YBaCuFeO5 [P4mm], +3% uniaxial strain along [001], other dimensions held by DFT-LDA -> net spin moment 0.46 μB/atom
Na₄SSe [P4/mmm], -2% biaxial strain parallel to (001) by DFT-LDA (remark: doubtful) -> hole eff. mass (directional harmonic avg.) 0.746 m_e
Si₂GeSn [P3m1], +1% biaxial strain parallel to (0001) by SevenNet-0 (machine-learned potential) -> ΔE vs. the undeformed cell 1.616 meV/atom, half-trace of the in-plane stress tensor (compression negative) 1.037 GPa
Zn₂STe [P-4m2], -0.75% biaxial strain parallel to (110) by DFT (PBE) -> lattice parameter a 4.123 Å, c lattice constant 5.754 Å, crystal density 4.931 g/cm³, ⟨d_NN⟩ 2.467 Å, shortest Zn nearest-neighbour distance 2.416 Å, maximum distance from Zn to its first-shell neighbors 2.620 Å
CoAg₂Al [P3m1] by PET-OMat-S (machine-learned potential) -> atomic volume 15.4 Å³/atom
Al₂ScInN₄ [P2/m] by MACE-MPA-0 (machine-learned potential) -> bulk modulus B_0 212 GPa
MnCoNi₆ [P4/mmm], uniaxial strain ε = +1.5% along [001] by DFT (PBE) -> net spin moment 1.12 μB/atom
t-Te, uniaxial strain ε = +1% along [1-100] by SevenNet-0+D3(BJ) (machine-learned potential) (remark: doubtful: this method may have relaxed the cell to another structure than the given one) -> ΔE vs. the undeformed cell 0.066 meV/atom, uniaxial stress (tension positive) 0.069 GPa
BaAl₂ZrO₆ [P4/mmm] by HSE06@PBE -> calculated band-gap energy 3.58 eV
CdHgZnTe₃ [P3m1] by PBEsol+D3(BJ) -> atomic volume 30.8 Å³/atom
KCaI3 [Pm-3m] by DFT (PBEsol) -> calculated minimum direct band gap 3.537 eV
Cd2AsBr [R3m] by optB88-vdW (remark: without LO-TO splitting) -> highest optical phonon frequency at Γ 207 cm⁻¹